Calculated properties

Crystal	Space group	System	Method	Remark	Defect formation energy [eV]
FrMnF3	Pm-3m	neutral F vacancy, 30-atom cell, from the pure elements	PBEsol	-	5.70
Al4PtRu3	R-3m	neutral antisite Al on the Ru sublattice (14-fold site), 32-atom cell, chemical potentials of the pure elements	SevenNet-l3i5 (machine-learned potential)	-	0.57
Ga2Nb5Sb	I4/mcm	neutral Nb monovacancy (11-fold site), 32-atom cell, chemical potentials of the pure elements	SevenNet-l3i5 (machine-learned potential)	-	1.83
ordered Sc3SiTe1.5Se0.5	P-1	neutral antisite Te on the Sc sublattice (next to 1 Se, 2 Si and 3 Te), 36-atom cell, chemical potentials of the pure elements	HSE06	doubtful: it includes the strain energy of another functional's geometry	2.82
SnPtLa	P31m	neutral La monovacancy, 27-atom cell, chemical potentials of the pure elements	r²SCAN	-	3.46
MgCu2Zn10	P-1	neutral Zn vacancy (14-fold site), 26-atom cell, from the pure elements	r²SCAN	-	0.43
Rb2GeClBr3	Immm	neutral Br monovacancy (6-fold site), 35-atom cell, chemical potentials of the pure elements	SOGGA	doubtful: it includes the strain energy of another functional's geometry	2.97
Ba2CdTeO6	R-3	neutral O vacancy, 30-atom cell, from the pure elements	r²SCAN	-	3.30
ordered YSc0.5Ga0.5N2	C2/m	neutral antisite Ga on the Y sublattice, 32-atom cell, chemical potentials of the pure elements	HSE06	doubtful: it includes the strain energy of another functional's geometry	3.33
Al5Ni2CoRu2	P4mm	neutral Co monovacancy, 40-atom cell, chemical potentials of the pure elements	r2SCAN+rVV10	-	1.29
ordered Rb0.5K0.5CdAs	P4mm	neutral Cd interstitial, 24-atom cell, chemical potentials of the pure elements	r²SCAN	-	2.41
ZnCu14Ge	Amm2	neutral Cu monovacancy (site 1 of 7), 48-atom cell, chemical potentials of the pure elements	r²SCAN	-	1.24